bare Cu(111) surface, reaction Hf(OtBu)4 → C16H35HfO4* + H* (by C-H scission; Hf(OtBu)4 = tetrakis(tert-butoxo)hafnium) at a full inhibitor layer of 3-hexyne (bound by hexyne → C6H9* + ½ H2; 2.7 per nm²), A = 1.48 nm², P = 10 Pa; transition-state theory on r2SCAN+rVV10 (remark: not checked against measurements; assumes that the H is carried off; the inhibitors move aside, over an unknown barrier; with estimated vibrations); log10(r_net / s⁻¹) per site at 150 °C, competing reactions neglected: -21.6; log10(r_net / s⁻¹) per site at 250 °C, competing reactions neglected: -18.5; log10(r_net / s⁻¹) per site at 350 °C, competing reactions neglected: -16.4
bare Ru(0001) surface, reaction [C4H9S]* + HfCp(NMe2)3 → NMe2* + [C4H9S]Hf(C5H5)(NMe2)2 (HfCp(NMe2)3 = (cyclopentadienyl)tris(dimethylamido)hafnium) at a full inhibitor layer of butanethiol (bound by BuSH → C4H9S* + ½ H2; 5.7 per nm²), slab cell with a surface area of 1.57 nm²; rev-vdW-DF2//r2SCAN+rVV10 (remark: not checked against measurements; a structure isn't fully relaxed; a surface atom is drawn up, over an unknown barrier; an inhibitor lifts off the surface, over an unknown barrier; from a constrained structure, not a true saddle); ΔE_TS (vs. separated reactants): 6.05 eV; surface reaction barrier starting from the adsorbed state: 6.64 eV
amorphous SiO2 with 4.1 OH/nm², inhibitor layer of HCOOH (bound by HCOOH + OH* → CHO2* + H2O), slab cell with a surface area of 1.45 nm²; HSE06-D3(BJ)//r2SCAN+rVV10 (remark: r2SCAN+rVV10 missed its lab check on layers' densities and losses; one patch of a glass that a learned potential made; the slab has a lower form); incremental reaction energy per molecule from 0 to 0.7 molecules per nm²: -0.06 eV; incremental reaction energy per molecule from 0.7 to 1.4 molecules per nm²: 0.20 eV; incremental reaction energy per molecule from 1.4 to 2.1 molecules per nm²: 0.25 eV; incremental reaction energy per molecule from 2.1 to 2.8 molecules per nm²: 0.31 eV; incremental reaction energy per molecule from 2.8 to 3.4 molecules per nm²: 0.39 eV
CH3CHCH3 adsorbed on Ni/Si-terminated NiSi(111); r2SCAN+rVV10//rev-vdW-DF2 (remark: the same calculation in rev-vdW-DF2 missed its lab check); ΔE_form (ref. CH4(g) and H2(g)): 0.80 eV